Simulation summary

Al(CH3)2F adsorbed on Al/Co-terminated CoAl(110) was studied in detailed balance with unit sticking on rev-vdW-DF2 (remark: this method missed its lab check on binding energies; some starts fell apart, so it may be short-lived), where its lg(k_des/s⁻¹) at T = 200 °C equals 4.7, its lg(k_des/s⁻¹) at T = 300 °C equals 6.9 and its lg(k_des/s⁻¹) at T = 400 °C equals 8.4.

Within ωB97X-D3(BJ), gaseous TaF(NH2) (name: amidofluorotantalum) (remark: a ground state's spin is unsure) is found to have a Hirshfeld atomic charge of Ta of 0.34 e, a Hirshfeld atomic charge of F of -0.25 e, a Hirshfeld group charge q(NH2) of the amido ligand of -0.10 e, a Ta Hirshfeld spin population of 0.99, a F Hirshfeld spin population of 0.01 and a Hirshfeld spin population ρs(amido) of 0.01.

the reaction Rh(chd)* + O* → Rh(cyclo[CH2CHCHCHCHCH])* + OH* on Rh(111) (chd: 1,3-cyclohexadiene) was studied in harmonic transition-state theory on r²SCAN+rVV10//rev-vdW-DF2 (remark: the same calculation in rev-vdW-DF2 missed its lab check on barriers; the slab's lower magnetic state isn't used), where its log10 of the forward rate constant in s⁻¹ at 200 °C, per site at unit coverages equals 3.3, its log10 of the forward rate constant in s⁻¹ at 300 °C, per site at unit coverages equals 5.0, its log10 of the forward rate constant in s⁻¹ at 400 °C, per site at unit coverages equals 6.2 and its log10 of the reverse rate constant in s⁻¹ at 300 °C, per site at unit coverages equals 1.9.

the gas-phase oxidative-addition pathway from Ir(CH₂CHCH₂)(CO)₃ + Si₂H₆ to Ir(CH₂CHCH₂)(SiH₃)₂(CO)₃ was studied in ωB97X-D3(BJ), where its Ir partial charge in the first reactant (Hirshfeld scheme) equals 0.07 e, its r_Si–Si (reacting bond, reactant 2) equals 2.33 Å, its second-reactant Si–Si Mayer bond order for the bond that reacts equals 0.95 and its Hirshfeld stockholder charge on the Si atom where the second reactant reacts equals 0.2 e.